Computed values

- Be2Si2As3P(11-1) slab (C2, #5), outermost layer BeSiAsP, subsurface BeAs, from the bulk band edges: DFT-HSE06 VBM depth below vacuum 5.6 eV
- SrSnTeO6(2-1-12) slab (P312, #149), outermost layer O, subsurface O and SrSnTeO2, from the bulk band edges: DFT-HSE06 VBM depth below vacuum 8.0 eV
- CaZn(CO3)2 (R-3), (0001) surface, ending in half a plane of Zn over CO3, from the bulk band edges: DFT-HSE06 VBM depth below vacuum 7.5 eV
- ZnSnSbP(010) slab (Cc, #9), outermost layer SnSb, subsurface P, from the bulk band edges: DFT-HSE06 VBM depth below vacuum 5.0 eV
- C18H20CuN4O6(1-11) slab (P-1, #2), outermost layer H, subsurface OH4, from the bulk band edges: DFT-HSE06 VBM depth below vacuum 6.6 eV
- cubic germanium telluride(311) slab, outermost layer half a layer of Te, subsurface Ge, from the bulk band edges: r2SCAN+rVV10 VBM depth below vacuum 4.4 eV
- BaSr2O3(10-12) slab (P-3m1, #164), outermost layer BaSr2O3, subsurface BaSr2O3, from the bulk band edges: DFT-r2SCAN VBM depth below vacuum 3.8 eV
- marcasite-type iron diphosphide(101) slab (Pnnm, #58), outermost layer P, subsurface Fe, from the bulk band edges: DFT-r2SCAN VBM depth below vacuum 5.2 eV